DFT results

tetragonal LiRh2Si2 (space group P4/mbm)
functional: DFT-r2SCAN
bulk modulus B0: 180 GPa

monoclinic Cu11Al9 (space group P2/m)
functional: DFT-r2SCAN
net magnetization: 0.00 μB/atom

NdPdSb (space group P63/mmc)
functional: DFT-r2SCAN
bulk modulus B0: 90 GPa

tetragonal MgZr8 (space group I4/mmm)
functional: DFT-r2SCAN
net magnetization: 0.00 μB/atom

tetragonal Ag2ZnGeSe4 (space group I-4)
functional: HSE06+D3
computed energy band gap: 1.38 eV

Bi12CoO20 sillenite
functional: DFT-r2SCAN
remark: the magnetic order is undecided
net magnetization: 0.15 μB/atom

CTGS (Ca3Ga3TaSi2O14)
functional: r²SCAN, of the electrons alone, at long wavelengths
birefringence: 0.069
real part of the refractive index: 1.811

cubic HfMo (space group Pm-3m)
functional: r²SCAN+rVV10
net magnetization: 0.00 μB/atom

monoclinic KNa3Ga4Te6 (space group C2/m), (110) surface plane
functional: r²SCAN+rVV10
E_surf: 0.45 J/m²

Ti2Ge (space group P-62m), (11-21) surface
functional: the study of adsorption in HSE06 (starting from r²SCAN's structures)
HSE06 adsorption energy of OH: -2.90 eV
Cl adsorption energy (HSE06): -3.14 eV
HSE06 adsorption energy of Cl relative to that of OH: -0.238 eV

Zr2IrAl3 (space group R-3m), (11-23) surface
functional: DFT-r2SCAN
E_surf: 1.96 J/m²

Sc6As2S (space group P-62m)
functional: DFT-r2SCAN
ρ: 4.35 g/cm³
ΔE vs. competing phases: 88 meV atom⁻¹
atomization energy per atom: 4.77 eV/atom
total DOS at the Fermi energy: 0.96 per eV per atom